Calculated properties

Cu2MoO4 [P2/c] (temperature: 900, bands: hse06, carriers: holes, doping: 19) was studied in strained cells' levels (r2SCAN, without spin-orbit coupling), where its valence-band deformation potential equals 1.8 eV. Cs8NaYZr3As8 [P222] was studied in HSE, where its calculated VBM–CBM gap equals 1.21 eV. Within r²SCAN, Mo4TcSiB2 [I4/mcm] is found to have a theoretical density of 8.91 g/cm3, a decomposition energy (negative if stable) of 29 meV per atom, an E_coh of 6.13 eV/atom and a density of states at the Fermi energy of 0.68 per eV per atom. A (112) slab of Sc-Ga compound ScGa2 [Imma] was studied in r²SCAN, where its E_surf equals 1.08 J m-2. Within GGA-PBEsol, Li4CuZnSi2 [P-4m2] is found to have a theoretical density of 3.51 g/cm3, a decomposition energy (negative if stable) of -13 meV per atom and a density of states at the Fermi energy of 0.19 per eV per atom. Within r²SCAN, the cadmium zinc selenide CdZn7Se8 [F-43m] is found to have a theoretical density of 5.32 g/cm3, a decomposition energy (negative if stable) of 12 meV per atom and an E_coh of 2.80 eV/atom. Within r2SCAN+rVV10, from the optical spectrum, the Ni-Rh-Ir compound Ni2Rh2Ir [C2/m] is found to have a plasma frequency ω_p of the free electrons of 5.43 eV. Within G₀W₀@r2SCAN, ilmenite-type magnesium metagermanate is found to have a hole complexity factor (G0W0) of 7.3, a G₀W₀ quasiparticle hole mass in the direction of smallest mass of 1.66 m₀, a G0W0 hole effective mass along the heaviest direction of 4.82 m₀, an assured Fermi surface complexity factor for holes from G0W0 of 6.1 and an assured hole density-of-states effective mass (G0W0) of 6.56 m₀. Li2Bi2O5 [C2/m] was studied in r²SCAN, where its net magnetic moment μ equals 0.00 μB/atom. Within strained cells' levels (r2SCAN, without spin-orbit coupling), BaBiKO7U [Imma] (temperature: 900, bands: hse06, carriers: electrons, doping: 19) is found to have a conduction-band deformation potential of 3.2 eV. Within r²SCAN, the Nb-Pt-Pb compound Nb6PtPb [F4132] is found to have a G of 68 GPa and an E of 181 GPa. Within Boltzmann equation in the hybrid HSE06, ZrSn2O6 [P42/mnm] (temperature: 300) is found to have a Tr(κ_ph)/3 at 300 K at the HSE06 level of 26.3 W/m-K, a smallest eigenvalue of κ_lat (HSE06, phonon BTE, T = 300 K) of 24.00 W/m-K, a ratio of maximum to minimum directional lattice thermal conductivity at 300 K from the Boltzmann transport equation with HSE06 of 1.29, an average phonon linewidth-to-frequency ratio at 300 K from the Boltzmann transport equation with HSE06 of 1.10 % and a κ_C/(κ_P + κ_C) at 300 K (phonon BTE, HSE06) of 2.00 %.